Simulation summary

Si5O(PO4)6 in R-3 / r2SCAN+rVV10 / net magnetic moment: 0.00 μB per atom
tetragonal CsCuO in I4/mmm / r2SCAN / net magnetic moment: 0.00 μB per atom
tetragonal VMo2O6 in P42/mnm / HSE06 / computed least direct gap: 0.80 eV / density: 5.87 g/cm³
orthorhombic AlAsO3(101) in Pnma / r2SCAN / surface energy: 0.30 J/m²
cubic Pa3Ge(221) in Pm-3m / r2SCAN / work function: 3.40 eV
Mg2ZnSe2S in Cmc21, (100) surface / r2SCAN / surface energy: 0.49 J/m²
orthorhombic Cu2SiS3 in Cmc21 / r2SCAN / bulk modulus: 88 GPa
triclinic Fe13Ti7O30 in P1 / r2SCAN / shear modulus: 78 GPa / Young's modulus: 206 GPa
Ba10Cu5O17 in Immm / r2SCAN / shear modulus: 42 GPa / Young's modulus: 110 GPa
rhombohedral Ba2PCl in R-3m, carriers: holes / PBEsol, with HSE06's band energies (remark: not converged) / hole mobility from full matrix elements, along the best axis: 1 cm²/(V s) / hole mobility in the basal plane, where the crystal is tetragonal, trigonal or hexagonal: 1 cm²/(V s)
L12 Fe3Pt(221) / r2SCAN / work function: 4.54 eV
tetragonal Rh3Ge in I4/mcm / r2SCAN / shear modulus: 79 GPa / Young's modulus: 214 GPa
Ag2Ga2Te3Se in C2 / HSE06+D3 / net magnetic moment: 0.00 μB per atom
monoclinic Y2W2O7 in C2/m / r2SCAN+U / formation energy: -2.94 eV per atom
orthorhombic Ba2AlSbS5 in Pnma / r2SCAN+rVV10 / shear modulus: 20 GPa / Young's modulus: 49.7 GPa
elpasolite K2LiAlF6 / AFQMC on cohesion (with the RPA's size correction) / cohesive energy by AFQMC: 4.744 eV per atom / share of the cohesive energy that comes from correlation: 26 %